When K4Li3Be3(BF4)F12 in P1 is calculated with GGA-PBEsol, the D_calc is 2.09 g/cm^3.
When ordered K₀.₅Na₀.₅NbO₃ in R3 is calculated with r2SCAN+rVV10, the magnetization M is 0.00 μ_B/atom.
We ran r2SCAN, of the electrons alone, at long wavelengths on WMo2Te2O15 in Cc and found that its index of refraction (n) is 2.358 and its birefringence is 0.229.
When P₂S₃ (diphosphorus trisulfide) in C2 is calculated with DD-r2SCANH, the lowest direct band-to-band transition energy minus band gap in DD-r2SCANH is 0.02 eV.